DFT results

At the r2SCAN+rVV10 level, PCl$_3$ on the bare ruthenium (0001) surface (adsorbed without dissociation, 0.99/nm²) (remark: at best metastable, as a reacted form is lower in r2SCAN+rVV10) shows a minimum Cl-Ru distance between adsorbate Cl and surface Ru of 2.51 Å, a minimum P-Ru distance between adsorbate P and surface Ru of 2.13 Å and a maximum adsorption-induced P–Cl bond length change of 0.154 Å.